Formula	Space group	System	Method	Remark	E_form [eV atom⁻¹]
GeIrP	Pmn2₁, no. 31	-	GGA-PBEsol	-	-0.54
CrCu₃	Pm3̄m, no. 221	-	PET-OMat-S (machine-learned potential)	not the ground state	0.24
AlIrTa₃Zr₃	R32, no. 155	2 + 2 superlattice	vdW-DF-cx	doubtful: it includes the strain energy of another functional's geometry	-0.28
Cu₂Ni₂RhTi	Imm2, no. 44	1 + 1 superlattice	GGA-PBEsol	-	-0.23
Co₂CrMoTi₄	Pmma, no. 51	2 + 2 superlattice	MACE-MPA-0 (machine-learned potential)	-	-0.24
CoLa	P6₃/mmc, no. 194	-	MACE-MPA-0 (machine-learned potential)	-	-0.10
CGaTiZr	Pm, no. 6	1 + 1 superlattice	SevenNet-0 (machine-learned potential)	-	-0.75
ordered Ba₂Zn₀.₅Cd₀.₅	P4/nmm, no. 129	2 + 2 superlattice	r²SCAN	-	-0.20